Within RPBE on rescaled r2SCAN geometries, a free-standing (010) nanofilm (thickness 4.71 nm) of orthorhombic zirconium disilicide (ZrSi$_2$) (Cmcm) (31-atomic-layer slab, both surfaces Si-terminated, unrelaxed spacing of 2.14 Å to the subsurface Zr layer, T = 300 K, transport along [100]) (remark: not checked against measurements) is found to have a ballistic-limit G/W (chemical potential shift Δμ = -0.2 eV) of 19.0 G₀/nm, a ballistic-limit G/W (chemical potential shift Δμ = -0.1 eV) of 19.2 G₀/nm, a ballistic-limit G/W (chemical potential shift Δμ = +0.1 eV) of 22.0 G₀/nm and a ballistic-limit G/W (chemical potential shift Δμ = +0.2 eV) of 25.1 G₀/nm.
Within r2SCAN, a free-standing (001) nanofilm (thickness 2.98 nm) of orthorhombic titanium disilicide (TiSi$_2$) (Fddd) (lattice parameters ordered a < b < c, thickness 14 atomic layers, top face covered with an ordered layer of adsorbed nitrogen at 5.1 atoms/nm², [100] transport at 300 K) (remark: not checked against measurements; magnetic here, unlike the bulk, perhaps spuriously; functionals differ widely on its moments) is found to have a width-normalized ballistic conductance of 20.2 G₀/nm, a ballistic conductance per unit area of 0.524 ×10¹⁵ S/m², a ballistic G/A as a fraction of the bulk value of 0.782, a conductivity relative to bulk at the same constant relaxation time of 0.605, a majority-spin fraction of the ballistic conductance of 52 % and a ballistic conductance ratio G/G$_{clean}$ (same crystallographic direction) of 0.961.